[transition-state theory on HSE06-D3(BJ)//r²SCAN+rVV10] amorphous SiO2 surface with an OH density of 4.1 nm⁻², reaction O-[C2H6ClSi]* + MoO2Cl2 → O-MoOCl2(O[C2H6ClSi])* at a full inhibitor layer of dichlorodimethylsilane (bound by SiMe2Cl2 + H* → SiC2H6Cl* + HCl; 2.8 per nm²), less one molecule per cell,, 1.45 nm² slab cell, gas phase at 10 Pa (remark: not checked against measurements; an unconfirmed saddle; one patch of a glass that a learned potential made; the product can fall back, so it assumes a further step that takes 1 s; the slab has a lower form; with estimated vibrations): common logarithm of the net per-site reaction rate in s⁻¹ at 250 °C, competition from other reactions ignored = -13.3, common logarithm of the net per-site reaction rate in s⁻¹ at 400 °C, competition from other reactions ignored = -10.5, common logarithm of the net per-site reaction rate in s⁻¹ at 550 °C, competition from other reactions ignored = -10.4
[transition-state theory on rev-vdW-DF2//r²SCAN+rVV10] amorphous Al2O3 surface with an OH density of 7.2 nm⁻², reaction [C4H4N]* + MoCl5 → Cl* + [C4H4N]MoCl4 at a full inhibitor layer of pyrrole (bound by pyrrole + OH* → C4H4N* + H2O; 2.7 per nm²), less one molecule per cell,, 1.11 nm² slab cell, gas phase at 10 Pa (remark: not checked against measurements; from a constrained structure, not a true saddle; in the adsorbed product the ligand only bridges to the surface; one patch of a glass that a learned potential made; the slab has a lower form; with estimated vibrations): common logarithm of the net per-site reaction rate in s⁻¹ at 250 °C, competition from other reactions ignored = 4.1, common logarithm of the net per-site reaction rate in s⁻¹ at 400 °C, competition from other reactions ignored = 4.1, common logarithm of the net per-site reaction rate in s⁻¹ at 550 °C, competition from other reactions ignored = 3.9
[transition-state theory on rev-vdW-DF2//r²SCAN+rVV10] Cu(111) (clean surface), reaction Hf(OtBu)4 → C16H35HfO4* + H* (by C-H scission; Hf(OtBu)4 = tetrakis(tert-butoxo)hafnium) at a full inhibitor layer of 3-hexyne (bound by hexyne → C6H9* + ½ H2; 2.7 per nm²), 1.48 nm² slab cell, gas phase at 10 Pa (remark: not checked against measurements; assumes that the H is carried off; the inhibitors move aside, over an unknown barrier; with estimated vibrations): common logarithm of the net per-site reaction rate in s⁻¹ at 150 °C, competition from other reactions ignored = -24.7, common logarithm of the net per-site reaction rate in s⁻¹ at 250 °C, competition from other reactions ignored = -21.0, common logarithm of the net per-site reaction rate in s⁻¹ at 350 °C, competition from other reactions ignored = -18.5
[transition-state theory on optB88-vdW//r²SCAN+rVV10] Ru(0001) (clean surface), reaction Ru(tmm)(CO)3 → C7H5O3Ru* + H* (by C-H scission; Ru(tmm)(CO)3 = tricarbonyl(trimethylenemethane)ruthenium) at a full inhibitor layer of trimethoxy(propyl)silane (bound by Si(nPr)(OMe)3 → SiC6H15O3* + ½ H2; 1.9 per nm²), 1.57 nm² slab cell, gas phase at 10 Pa (remark: not checked against measurements; an unconfirmed saddle; assumes that the H is carried off; the inhibitors move aside, over an unknown barrier; with estimated vibrations): common logarithm of the net per-site reaction rate in s⁻¹ at 150 °C, competition from other reactions ignored = -3.7, common logarithm of the net per-site reaction rate in s⁻¹ at 250 °C, competition from other reactions ignored = -3.2, common logarithm of the net per-site reaction rate in s⁻¹ at 350 °C, competition from other reactions ignored = -2.9
[transition-state theory on r²SCAN+rVV10] W(110) (clean surface), reaction FC6H4NH2 → C6H5FN* + H* (by C-H scission), 1.13 nm² slab cell, gas phase at 10 Pa (remark: this method missed its lab check on sticking probabilities; assumes that the H is carried off; with estimated vibrations): common logarithm of the net per-site reaction rate in s⁻¹ at 150 °C, competition from other reactions ignored = 3.8, common logarithm of the net per-site reaction rate in s⁻¹ at 250 °C, competition from other reactions ignored = 4.3, common logarithm of the net per-site reaction rate in s⁻¹ at 350 °C, competition from other reactions ignored = 4.3, common logarithm of the net per-site reaction rate in s⁻¹ at 450 °C, competition from other reactions ignored = 4.3
[transition-state theory on rev-vdW-DF2//r²SCAN+rVV10] AlN(0001), with NH2 on three in four of the top Al atoms and NH3 on the rest, reaction N-H* + Ru(acac)2(CO)2 → N-Ru(acac)(CO)2* + Hacac (Ru(acac)2(CO)2 = bis(acetylacetonato)dicarbonylruthenium), 1.00 nm² cell, gas at 10 Pa (remark: this method missed its lab check on sticking probabilities; a higher saddle may lie on the way; crowded by its periodic images; no saddle was found; the polar slab has an unscreened field): common logarithm of the net per-site reaction rate in s⁻¹ at 150 °C, competition from other reactions ignored = -10.5, common logarithm of the net per-site reaction rate in s⁻¹ at 250 °C, competition from other reactions ignored = -8.8, common logarithm of the net per-site reaction rate in s⁻¹ at 350 °C, competition from other reactions ignored = -7.7, common logarithm of the net per-site reaction rate in s⁻¹ at 450 °C, competition from other reactions ignored = -6.9
[transition-state theory on rev-vdW-DF2//r²SCAN+rVV10] amorphous HfO2 surface with an OH density of 6.7 nm⁻², reaction O-H* + HfCp2Me2 → O-Hf(C5H5)Me2* + CpH (HfCp2Me2 = bis(cyclopentadienyl)dimethylhafnium) at a full inhibitor layer of acetic acid (bound by AcOH + OH* → C2H3O2* + H2O; 6.7 per nm²), less one molecule per cell,, 1.19 nm² slab cell, gas phase at 10 Pa (remark: not checked against measurements; a surface atom is drawn up, over an unknown barrier; from a constrained structure, not a true saddle; one patch of a glass that a learned potential made; with estimated vibrations): common logarithm of the net per-site reaction rate in s⁻¹ at 150 °C, competition from other reactions ignored = -25.7, common logarithm of the net per-site reaction rate in s⁻¹ at 250 °C, competition from other reactions ignored = -21.3, common logarithm of the net per-site reaction rate in s⁻¹ at 350 °C, competition from other reactions ignored = -18.3
[transition-state theory on ωB97M-V//r²SCAN+rVV10] β-Si3N4(0001) with 6.0 Si-H and 6.0 NH per nm², reaction Si-H* + HfCl4 → Si-HfCl3* + HCl, 1.50 nm² cell, gas at 10 Pa (remark: r2SCAN+rVV10 missed its lab check on sticking probabilities; with estimated vibrations): common logarithm of the net per-site reaction rate in s⁻¹ at 150 °C, competition from other reactions ignored = -22.6, common logarithm of the net per-site reaction rate in s⁻¹ at 250 °C, competition from other reactions ignored = -18.5, common logarithm of the net per-site reaction rate in s⁻¹ at 350 °C, competition from other reactions ignored = -15.7, common logarithm of the net per-site reaction rate in s⁻¹ at 450 °C, competition from other reactions ignored = -13.7
[transition-state theory on rev-vdW-DF2//r²SCAN+rVV10] Mo(110) (clean surface), reaction Ru(EtCp)2 → C14H17Ru* + H* (by C-H scission; Ru(EtCp)2 = bis(ethylcyclopentadienyl)ruthenium) at a full inhibitor layer of butanethiol (bound by BuSH → C4H9S* + ½ H2; 5.9 per nm²), 1.54 nm² slab cell, gas phase at 10 Pa (remark: not checked against measurements; from a constrained structure, not a true saddle; the final products' energy is unknown; the inhibitors move aside, over an unknown barrier; with estimated vibrations): common logarithm of the net per-site reaction rate in s⁻¹ at 150 °C, competition from other reactions ignored = -51.2, common logarithm of the net per-site reaction rate in s⁻¹ at 250 °C, competition from other reactions ignored = -41.8, common logarithm of the net per-site reaction rate in s⁻¹ at 350 °C, competition from other reactions ignored = -35.3
[transition-state theory on r²SCAN+rVV10] clean TiN(100), reaction EtSH → SH* + C2H5* (EtSH = ethanethiol), 1.16 nm² slab cell, gas phase at 10 Pa (remark: this method missed its lab check on sticking probabilities; a lower path may exist; the product can fall back, so it assumes a further step that takes 1 s; with estimated vibrations): common logarithm of the net per-site reaction rate in s⁻¹ at 150 °C, competition from other reactions ignored = -0.2, common logarithm of the net per-site reaction rate in s⁻¹ at 250 °C, competition from other reactions ignored = -0.1, common logarithm of the net per-site reaction rate in s⁻¹ at 350 °C, competition from other reactions ignored = -0.9, common logarithm of the net per-site reaction rate in s⁻¹ at 450 °C, competition from other reactions ignored = -2.5
[transition-state theory on rev-vdW-DF2//r²SCAN+rVV10] amorphous Ta2O5 surface with an OH density of 4.7 nm⁻², reaction O-H* + Mo(PhEt)2 → O-Mo(PhEt)(PhEt·H)* (Mo(PhEt)2 = bis(ethylbenzene)molybdenum), 1.27 nm² slab cell, gas phase at 10 Pa (remark: this method missed its lab check on sticking probabilities; a lower path may exist; crowded by its periodic images; one patch of a glass that a learned potential made; the path runs on past a lower product; the product can fall back, so it assumes a further step that takes 1 s; the slab has a lower form): common logarithm of the net per-site reaction rate in s⁻¹ at 150 °C, competition from other reactions ignored = -8.9, common logarithm of the net per-site reaction rate in s⁻¹ at 250 °C, competition from other reactions ignored = -10.1, common logarithm of the net per-site reaction rate in s⁻¹ at 350 °C, competition from other reactions ignored = -10.9, common logarithm of the net per-site reaction rate in s⁻¹ at 450 °C, competition from other reactions ignored = -11.5
[transition-state theory on r²SCAN+rVV10] Co(0001) (clean surface), reaction Ru(EtCp)2 → C14H17Ru* + H* (by C-H scission; Ru(EtCp)2 = bis(ethylcyclopentadienyl)ruthenium) at a full inhibitor layer of ethanol (bound by EtOH → C2H5O* + ½ H2; 5.4 per nm²), 1.47 nm² slab cell, gas phase at 10 Pa (remark: not checked against measurements; a product has no bond to the surface, and might desorb; an unconfirmed saddle; assumes that the H is carried off; the inhibitors move aside, over an unknown barrier; with estimated vibrations): common logarithm of the net per-site reaction rate in s⁻¹ at 150 °C, competition from other reactions ignored = -22.7, common logarithm of the net per-site reaction rate in s⁻¹ at 250 °C, competition from other reactions ignored = -18.6, common logarithm of the net per-site reaction rate in s⁻¹ at 350 °C, competition from other reactions ignored = -15.8